First-principles data

| Crystal | Symmetry | measured | Functional | Remark | Enthalpy of formation [eV/atom] |
|---|---|---|---|---|---|
| HgCdZn2Se4 | P-42m | - | DFT-PBE | - | -0.5 |
| rock-salt BeTe | - | - | PBE+D3(BJ) | - | 0.1 |
| BaSrHfTiO6 | Pmmm | - | LAK | doubtful: it includes the strain energy of another functional's geometry | -3.6 |
| La4TiCr2O12 | R-3 | - | PBE+U | - | -3.3 |
| BiAlCa2O6 | Fm-3m | - | SevenNet-l3i5 (machine-learned potential) | - | -2.1 |
| WNbTiN3 | Imm2 | - | DFT (LDA) | doubtful: it includes the strain energy of another functional's geometry | -1.3 |
| WTeO6 | Pmma | - | r²SCAN+rVV10 | doubtful: it includes the strain energy of another functional's geometry | -1.5 |
| InC | P63/mmc | - | DFT-r2SCAN | - | 1.3 |
| WSnS3Se | P3m1 | - | rev-vdW-DF2 | - | -0.4 |
| GaScN2 | R-3m | - | DFT-r2SCAN | - | -1.2 |
| ReTaS4 | P-6m2 | - | r²SCAN+rVV10 | - | -0.9 |
| Pb6S3SeTe2 | C2/m | - | DFT-PBEsol | doubtful: it includes the strain energy of another functional's geometry | -0.5 |
| MoTi2N3 | Immm | - | MACE-MPA-0 (machine-learned potential) | - | -1.3 |
| Al2Ru | I4/mmm | - | AM05 | doubtful: it includes the strain energy of another functional's geometry | -0.7 |
| Al2AuPd4Li | R-3m | - | DFT-PBEsol | - | -0.7 |
| AlIn3Sc4N8 | Pm | - | DFT-r2SCAN | - | -1.2 |
| ZnPb4Se4S4 | R3m | - | DFT-PBE | - | -0.1 |
| CdCaGeP2 | P63mc | - | DFT-PBEsol | - | -0.4 |
| SnGe | F222 | - | DFT-r2SCAN | - | 0.3 |
| HfWO5 | Amm2 | - | DFT-PBEsol | - | -2.6 |
| CuAgCo | Imm2 | - | PET-OMat-S (machine-learned potential) | - | 0.3 |
| Ge2SbAlTe5 | P3m1 | - | DFT (LDA) | doubtful: it includes the strain energy of another functional's geometry | -0.2 |
| SnCs2GeBr6 | P4/m | - | DFT-PBEsol | - | -1.3 |
| GaIn2As3 | C2221 | - | DFT (LDA) | doubtful: it includes the strain energy of another functional's geometry | -0.2 |
| sudburyite (PdSb) | - | - | PET-OMat-S (machine-learned potential) | - | -0.4 |
| TaHfSi2 | Pmmm | - | PET-MAD-S 1.6 (machine-learned potential) | - | -0.3 |
| MnAuRb2Cl6 | P-3m1 | - | DFT-r2SCAN | doubtful: it includes the strain energy of another functional's geometry | -1.5 |
| Pb4SSe2Te | Pmm2 | - | DFT-r2SCAN | doubtful: it includes the strain energy of another functional's geometry | -0.6 |
| Ti3HfSi2Ge2 | Pm | - | DFT-PBEsol | - | -0.7 |
| Hf3Mo3CN5 | P3m1 | - | PET-OMat-S (machine-learned potential) | - | -0.9 |
| LaScP | I4/mmm | - | PET-OMAD-S (machine-learned potential) | - | -1.1 |
| fluorite-type SiO2 | Fm-3m | SiO2 (amorphous, vitreous): formation enthalpy = -903.49 kJ/mol (298 K) | DFT-PBE | - | -1.5 |